Computed values

In3BN4 (space group P-43m, #215) by DFT-LDA → mean atomic volume 12.2 Å^3/atom
Ni5ZnSe (nickel zinc selenide) (space group P4/mmm, #123) by DFT (r2SCAN) → mean atomic volume 12.0 Å^3/atom